## MoIr in P4/mmm, no. 123
DFT-PBEsol results
average DOS within approximately ±0.2 eV of the Fermi level: 0.525 states/eV per atom
mean Fermi velocity ⟨vF⟩: 7.244 10⁵ m/s

## VNi2Te3 in P21/m, no. 11, sheet, 1 monolayer
HSE03 results
average DOS within approximately ±0.2 eV of the Fermi level: 0.338 states/eV per atom

## MnAu4Ag(1 0 1) surface in P4/mmm, no. 123, 9.4 Å thick film
HSEsol results
remark: not the ground state; doubtful
average DOS within approximately ±0.2 eV of the Fermi level: 0.285 states/eV per atom
spin polarization near EF: 7.66 %

## LaGa2Ge2 in P-3m1, (11-20) surface, 4.4 Å film
DFT-r2SCAN results
remark: doubtful
average DOS within approximately ±0.2 eV of the Fermi level: 0.324 states/eV per atom